PBEsol predicts that Fe4CoPt2Ni (Amm2, No. 38) (+1.8% shear strain between [001] and [010]) has a mean distance to the nearest neighbour of 2.498 Å, a shortest distance from Co to its first shell of neighbours of 2.439 Å and a longest distance from Co to its first shell of neighbours of 2.719 Å.